With r2SCAN, we obtain for aluminium chromate in Pbcn a crystallographic density Dx of 3.46 g/cm³, a decomposition energy (negative if stable) of 27 meV atom⁻¹ and a cohesive energy of the solid of 5.22 eV/atom.
With r²SCAN+rVV10, we obtain for the zinc beryllium selenide ZnBe3Se4 in I-42m a crystallographic density Dx of 4.63 g/cm³, a decomposition energy (negative if stable) of 14 meV atom⁻¹ and a cohesive energy of the solid of 3.92 eV/atom.
With r2SCAN, we obtain for the calcium lanthanum oxide Ca5La2O8 in Immm a crystallographic density Dx of 4.21 g/cm³, a decomposition energy (negative if stable) of 196 meV atom⁻¹ and a cohesive energy of the solid of 5.91 eV/atom.
With r2SCAN, we obtain for Ag8HgV7F48 in P21/m a crystallographic density Dx of 4.08 g/cm³, a decomposition energy (negative if stable) of 32 meV atom⁻¹, a cohesive energy of the solid of 3.92 eV/atom and a DOS(EF) of 0.00 per eV per atom.
Calculations on α-NaVO3 in C2/c with r2SCAN yield a crystallographic density Dx of 2.92 g/cm³, a decomposition energy (negative if stable) of -45 meV atom⁻¹ and a cohesive energy of the solid of 5.36 eV/atom. As measured, NaVO3 (C2/c) has a density of 2.91 g/cm³ (α, monoclinic, single crystal, calculated from measured cell, X-ray density).
With HSEsol, we obtain for KMg16Zn15Te31I in Cm a crystallographic density Dx of 4.56 g/cm³.
With r²SCAN+U, we obtain for CuCo2O4H in P321 a crystallographic density Dx of 5.84 g/cm³ and a decomposition energy (negative if stable) of 19 meV atom⁻¹.
With r2SCAN, we obtain for the indium aluminum oxide In4Al2O9 in Cmcm a crystallographic density Dx of 6.25 g/cm³, a decomposition energy (negative if stable) of 31 meV atom⁻¹ and a cohesive energy of the solid of 5.13 eV/atom.
Calculations on the cesium scandium telluride CsSc3Te4 in R-3m with r²SCAN+rVV10 yield a crystallographic density Dx of 5.39 g/cm³, a decomposition energy (negative if stable) of 37 meV atom⁻¹, a cohesive energy of the solid of 4.32 eV/atom and a DOS(EF) of 0.53 per eV per atom.
Calculations on the actinium bismuth scandium sulfide Ac3BiSc2S6 in Cmc2_1 with r²SCAN+rVV10 yield a crystallographic density Dx of 6.09 g/cm³, a decomposition energy (negative if stable) of 101 meV atom⁻¹ and a cohesive energy of the solid of 5.57 eV/atom.
With r2SCAN, we obtain for Ti8B16H in P3m1 a crystallographic density Dx of 4.48 g/cm³, a cohesive energy of the solid of 6.56 eV/atom and a DOS(EF) of 0.168 per eV per atom.
With HSEsol, we obtain for AgMg26Se26At in F-43m a crystallographic density Dx of 3.51 g/cm³ and a decomposition energy (negative if stable) of 54 meV atom⁻¹.
With r2SCAN, we obtain for Pd2PTe3 in P-3m1 a crystallographic density Dx of 7.43 g/cm³, a decomposition energy (negative if stable) of 185 meV atom⁻¹, a cohesive energy of the solid of 3.26 eV/atom and a DOS(EF) of 0.37 per eV per atom.
With r²SCAN+rVV10, we obtain for the lithium strontium antimonide LiSrSb in Pnma a crystallographic density Dx of 4.41 g/cm³, a decomposition energy (negative if stable) of -86 meV atom⁻¹ and a cohesive energy of the solid of 3.25 eV/atom.
With r2SCAN, we obtain for intermetallic SmIrIn in Pnma a crystallographic density Dx of 11.56 g/cm³, a decomposition energy (negative if stable) of -12 meV atom⁻¹ and a DOS(EF) of 0.55 per eV per atom.
Calculations on the magnesium hafnium oxide Mg4HfO6 in C2 with r2SCAN yield a crystallographic density Dx of 5.28 g/cm³, a decomposition energy (negative if stable) of 74 meV atom⁻¹ and a cohesive energy of the solid of 5.87 eV/atom.